Computed values

Within r2SCAN with HSE06 band edges, the point defect Mg_Cu in monoclinic CuGaOS in P2₁/c, no. 14 (growth conditions giving the lowest defect formation energy) is found to have a defect formation energy E^f for a mid-gap Fermi level of 2.06 eV. Within DFT-r2SCAN, a substitutionally disordered alloy of BeTeSe (50.8% Se) in F4̄3m, no. 216 is found to have an E_mix of 35.4 meV atom⁻¹, a ΔH_mix/[x(1 − x)] of 0.283 eV per shared site, a D_calc of 4.70 g/cm3 and an excess volume relative to Vegard's law of 0.2 %. Within r2SCAN+U, monoclinic Fe₄O(PO₄)₂(0 0 1) in P2₁/c, no. 14 (top layer O, then half a plane of Fe₂O₆ and FeP) is found to have an occupied surface-state energy referenced to the valence band top of 0.10 eV and a directionally averaged tensile surface stress of 1.1 N/m. The (100) surface of Y2MnZnC in P4/mmm (ending in YMnC over YZn) was studied in DFT-r2SCAN, where its workfunction equals 3.40 eV. Within DFT-r2SCAN, the Ga_Al–Si_Al center in alpha-Al₂O₃ in R3̄c, no. 167 (remark: some electrons of Ga_Al–Si_Al(-3) may be the host's own) is found to have a trap level Et − Ev (-3/-1) of 6.58 eV. The (112) surface of Cu4Ga3AlSe8 in P1 (ending in Cu2GaAlSe4 over Cu2Ga2Se4, from the bulk band edges) was studied in DFT-HSE06, where its E_vac − E_CBM equals 4.18 eV. Within DFT-r2SCAN, monoclinic Mn₆N(1 3 1) in C2/m, no. 12 (top layer 3 Mn, then N) is found to have a directionally averaged tensile surface stress of 1.0 N/m. F on S's site in CaGa2S4 in Fddd (site 32h at 0.0 0.34 0.5, in the growth that favours it most) was studied in r2SCAN with HSE06 band edges, where its E_f(q = +1, EF = E_VBM) equals -0.34 eV, its E_f(q = 0, EF = E_VBM) equals 2.28 eV and its E_f(q = -1, EF = E_VBM) equals 4.50 eV. The point defect V_Bi in monoclinic BiCdS₂Br in C2/m, no. 12 (growth conditions giving the lowest defect formation energy) was studied in r2SCAN with HSE06 band edges, where its E_f(q = +3, EF = E_VBM) equals -0.08 eV, its E_f(q = +2, EF = E_VBM) equals 0.61 eV, its E_f(q = +1, EF = E_VBM) equals 1.06 eV, its E_f(q = 0, EF = E_VBM) equals 3.13 eV, its E_f(q = -1, EF = E_VBM) equals 3.87 eV and its E_f(q = -2, EF = E_VBM) equals 5.25 eV. The (112) surface of NaAlH4 in I41/a (ending in H over H) was studied in DFT-r2SCAN, where its shift of the outer H atoms toward the vacuum, relative to the slab midplane equals 0.17 Å. orthorhombic Ho₃Pt(0 1 0) in Pnma, no. 62 (top layer Ho, then HoPt) was studied in DFT-r2SCAN, where its specific surface energy equals 1.09 J/m^2. Within r2SCAN with HSE06 band edges, O vacancy in ScAlO3 perovskite in Pnma (site 8d at 0.19 0.56 0.69) is found to have a number of unpaired electrons in the +2 charge state of 0.00, a number of unpaired electrons in the +1 charge state of 1, a number of unpaired electrons in the 0 charge state of 0.00 and a number of unpaired electrons in the -1 charge state of 1. The V_Hf–V_O center in hafnon (HfSiO₄) was studied in DFT-HSE06, where its trap level Et − Ev (-2/0) equals 1.72 eV, its trap depth Ec − Et (-2/0) equals 5.52 eV, its trap level Et − Ev (-3/-2) equals 4.77 eV and its trap depth Ec − Et (-3/-2) equals 2.47 eV. The point defect Siᵢ in Si was studied in r2SCAN with HSE06 band edges (remark: further charges may be stable), where its trap level Et − Ev (0/+2) equals 0.68 eV, its trap depth Ec − Et (0/+2) equals 0.46 eV, its trap level Et − Ev (-1/0) equals 1.11 eV and its trap depth Ec − Et (-1/0) equals 0.04 eV. Within DFT-r2SCAN, B2 TiRh(1 0 0) in Pm3̄m, no. 221 (top layer half a plane of Ti, then Rh) is found to have a directionally averaged tensile surface stress of 1.3 N/m. Within DFT-HSE06, a substitutionally disordered alloy of InAlP (75.4% In) in F4̄3m, no. 216 is found to have a calculated SOC-corrected band gap of 1.98 eV and a calculated bowing parameter b of the energy gap of 0.55 eV.